First-principles data

gaseous MoF4, name: molybdenum tetrafluoride
functional: ωB97M-V//ωB97X-D3(BJ)
Mo 4d contribution to the orbital from which the electron is removed in vertical ionisation: 66 %
F 2p contribution to the orbital from which the electron is removed in vertical ionisation: 28 %
fraction of the orbital vacated by vertical ionization not spanned by the occupied free-atom shells: 6 %
root-mean-square radius of the orbital emptied on vertical ionisation: 1.3 Å

gaseous MoH2F3, name: trifluorodihydridomolybdenum
functional: ωB97M-V//ωB97X-D3(BJ)
Mo 4d contribution to the orbital from which the electron is removed in vertical ionisation: 76 %
F 2p contribution to the orbital from which the electron is removed in vertical ionisation: 20 %
fraction of the orbital vacated by vertical ionization not spanned by the occupied free-atom shells: 4 %
root-mean-square radius of the orbital emptied on vertical ionisation: 1.2 Å

gaseous MoCl4(OMe), name: tetrachloro(methoxo)molybdenum
functional: ωB97M-V//ωB97X-D3(BJ)
Mo 4d contribution to the orbital from which the electron is removed in vertical ionisation: 60 %
Cl 3p contribution to the orbital from which the electron is removed in vertical ionisation: 37 %
root-mean-square radius of the orbital emptied on vertical ionisation: 1.7 Å

gaseous Mo(MeCp), name: (methylcyclopentadienyl)molybdenum
functional: ωB97M-V//ωB97X-D3(BJ)
Mo 4d contribution to the orbital from which the electron is removed in vertical ionisation: 37 %
C 2p contribution to the orbital from which the electron is removed in vertical ionisation: 28 %
Mo 5s contribution to the orbital from which the electron is removed in vertical ionisation: 27 %
fraction of the orbital vacated by vertical ionization not spanned by the occupied free-atom shells: 5 %
root-mean-square radius of the orbital emptied on vertical ionisation: 2.0 Å

gaseous Mo(CO)4(OH2), name: aquatetracarbonylmolybdenum
functional: ωB97M-V//ωB97X-D3(BJ)
Mo 4d contribution to the orbital from which the electron is removed in vertical ionisation: 63 %
O 2p contribution to the orbital from which the electron is removed in vertical ionisation: 21 %
C 2p contribution to the orbital from which the electron is removed in vertical ionisation: 12 %
root-mean-square radius of the orbital emptied on vertical ionisation: 1.7 Å

gaseous Mo(NtBu)Cl2, name: (tert-butylimido)dichloromolybdenum
functional: ωB97M-V//ωB97X-D3(BJ)
Mo 4d contribution to the orbital from which the electron is removed in vertical ionisation: 71 %
Cl 3p contribution to the orbital from which the electron is removed in vertical ionisation: 26 %
root-mean-square radius of the orbital emptied on vertical ionisation: 1.6 Å

gaseous MoBr2(CO)4, name: dibromotetracarbonylmolybdenum
functional: ωB97M-V//ωB97X-D3(BJ)
Mo 4d contribution to the orbital from which the electron is removed in vertical ionisation: 60 %
Br 4p contribution to the orbital from which the electron is removed in vertical ionisation: 32 %
root-mean-square radius of the orbital emptied on vertical ionisation: 1.9 Å

gaseous MoHF2, name: difluorohydridomolybdenum
functional: ωB97M-V//ωB97X-D3(BJ)
Mo 4d contribution to the orbital from which the electron is removed in vertical ionisation: 78 %
F 2p contribution to the orbital from which the electron is removed in vertical ionisation: 18 %
root-mean-square radius of the orbital emptied on vertical ionisation: 1.2 Å

gaseous Mo(CO)(PH3), name: carbonyl(phosphine)molybdenum
functional: ωB97M-V//ωB97X-D3(BJ)
remark: a ground state's spin is unsure
Mo 4d contribution to the orbital from which the electron is removed in vertical ionisation: 70 %
O 2p contribution to the orbital from which the electron is removed in vertical ionisation: 15 %
C 2p contribution to the orbital from which the electron is removed in vertical ionisation: 10 %
root-mean-square radius of the orbital emptied on vertical ionisation: 1.6 Å

gaseous Mo(OAc)3, name: tris(acetato)molybdenum
functional: ωB97M-V//ωB97X-D3(BJ)
Mo 4d contribution to the orbital from which the electron is removed in vertical ionisation: 80 %
O 2p contribution to the orbital from which the electron is removed in vertical ionisation: 14 %
root-mean-square radius of the orbital emptied on vertical ionisation: 1.3 Å

gaseous MoO2(NH2), name: amidodioxomolybdenum
functional: ωB97M-V//ωB97X-D3(BJ)
Mo 4d contribution to the orbital from which the electron is removed in vertical ionisation: 58 %
Mo 5s contribution to the orbital from which the electron is removed in vertical ionisation: 18 %
O 2p contribution to the orbital from which the electron is removed in vertical ionisation: 17 %
fraction of the orbital vacated by vertical ionization not spanned by the occupied free-atom shells: 5 %
root-mean-square radius of the orbital emptied on vertical ionisation: 1.4 Å

gaseous MoBr(CO)3, name: bromotricarbonylmolybdenum
functional: ωB97M-V//ωB97X-D3(BJ)
Mo 4d contribution to the orbital from which the electron is removed in vertical ionisation: 48 %
O 2p contribution to the orbital from which the electron is removed in vertical ionisation: 19 %
C 2p contribution to the orbital from which the electron is removed in vertical ionisation: 13 %
Br 4p contribution to the orbital from which the electron is removed in vertical ionisation: 12 %
Mo 5s contribution to the orbital from which the electron is removed in vertical ionisation: 5 %
root-mean-square radius of the orbital emptied on vertical ionisation: 2.0 Å

gaseous MoO2I, name: iododioxomolybdenum
functional: ωB97M-V//ωB97X-D3(BJ)
Mo 4d contribution to the orbital from which the electron is removed in vertical ionisation: 58 %
O 2p contribution to the orbital from which the electron is removed in vertical ionisation: 19 %
Mo 5s contribution to the orbital from which the electron is removed in vertical ionisation: 14 %
fraction of the orbital vacated by vertical ionization not spanned by the occupied free-atom shells: 5 %
root-mean-square radius of the orbital emptied on vertical ionisation: 1.5 Å

gaseous Mo(C6H6), name: (benzene)molybdenum
functional: ωB97M-V//ωB97X-D3(BJ)
Mo 4d contribution to the orbital from which the electron is removed in vertical ionisation: 92 %
root-mean-square radius of the orbital emptied on vertical ionisation: 1.4 Å

gaseous MoCp2(OH), name: bis(cyclopentadienyl)(hydroxo)molybdenum
functional: ωB97M-V//ωB97X-D3(BJ)
Mo 4d contribution to the orbital from which the electron is removed in vertical ionisation: 66 %
C 2p contribution to the orbital from which the electron is removed in vertical ionisation: 18 %
O 2p contribution to the orbital from which the electron is removed in vertical ionisation: 14 %
root-mean-square radius of the orbital emptied on vertical ionisation: 1.6 Å

gaseous Mo(CO)3(NH3), name: amminetricarbonylmolybdenum
functional: ωB97M-V//ωB97X-D3(BJ)
Mo 4d contribution to the orbital from which the electron is removed in vertical ionisation: 69 %
O 2p contribution to the orbital from which the electron is removed in vertical ionisation: 18 %
C 2p contribution to the orbital from which the electron is removed in vertical ionisation: 10 %
root-mean-square radius of the orbital emptied on vertical ionisation: 1.7 Å

gaseous MoCl3(NEtMe), name: trichloro(ethylmethylamido)molybdenum
functional: ωB97M-V//ωB97X-D3(BJ)
Mo 4d contribution to the orbital from which the electron is removed in vertical ionisation: 60 %
Cl 3p contribution to the orbital from which the electron is removed in vertical ionisation: 30 %
N 2p contribution to the orbital from which the electron is removed in vertical ionisation: 6 %
root-mean-square radius of the orbital emptied on vertical ionisation: 1.7 Å

gaseous MoCpBr2, name: dibromo(cyclopentadienyl)molybdenum
functional: ωB97M-V//ωB97X-D3(BJ)
Mo 4d contribution to the orbital from which the electron is removed in vertical ionisation: 60 %
Br 4p contribution to the orbital from which the electron is removed in vertical ionisation: 32 %
C 2p contribution to the orbital from which the electron is removed in vertical ionisation: 4 %
root-mean-square radius of the orbital emptied on vertical ionisation: 1.8 Å

gaseous MoO(acac), name: (acetylacetonato)oxomolybdenum
functional: ωB97M-V//ωB97X-D3(BJ)
remark: a ground state's spin is unsure
Mo 4d contribution to the orbital from which the electron is removed in vertical ionisation: 83 %
C 2p contribution to the orbital from which the electron is removed in vertical ionisation: 15 %
root-mean-square radius of the orbital emptied on vertical ionisation: 1.6 Å

gaseous MoI, name: molybdenum monoiodide
functional: ωB97M-V//ωB97X-D3(BJ)
Mo 4d contribution to the orbital from which the electron is removed in vertical ionisation: 51 %
Mo 5s contribution to the orbital from which the electron is removed in vertical ionisation: 38 %
I 5p contribution to the orbital from which the electron is removed in vertical ionisation: 9 %
root-mean-square radius of the orbital emptied on vertical ionisation: 1.6 Å

gaseous Mo(O)H, name: hydridooxomolybdenum
functional: ωB97M-V//ωB97X-D3(BJ)
Mo 4d contribution to the orbital from which the electron is removed in vertical ionisation: 36 %
Mo 5s contribution to the orbital from which the electron is removed in vertical ionisation: 36 %
O 2p contribution to the orbital from which the electron is removed in vertical ionisation: 18 %
fraction of the orbital vacated by vertical ionization not spanned by the occupied free-atom shells: 10 %
root-mean-square radius of the orbital emptied on vertical ionisation: 1.6 Å

gaseous Mo(CO)4(PMe3), name: tetracarbonyl(trimethylphosphine)molybdenum
functional: ωB97M-V//ωB97X-D3(BJ)
Mo 4d contribution to the orbital from which the electron is removed in vertical ionisation: 70 %
O 2p contribution to the orbital from which the electron is removed in vertical ionisation: 16 %
C 2p contribution to the orbital from which the electron is removed in vertical ionisation: 11 %
root-mean-square radius of the orbital emptied on vertical ionisation: 1.8 Å

gaseous MoCp(OMe), name: (cyclopentadienyl)(methoxo)molybdenum
functional: ωB97M-V//ωB97X-D3(BJ)
Mo 4d contribution to the orbital from which the electron is removed in vertical ionisation: 84 %
C 2p contribution to the orbital from which the electron is removed in vertical ionisation: 15 %
root-mean-square radius of the orbital emptied on vertical ionisation: 1.4 Å

gaseous MoH5, name: molybdenum pentahydride
functional: ωB97M-V//ωB97X-D3(BJ)
Mo 4d contribution to the orbital from which the electron is removed in vertical ionisation: 96 %
root-mean-square radius of the orbital emptied on vertical ionisation: 1.1 Å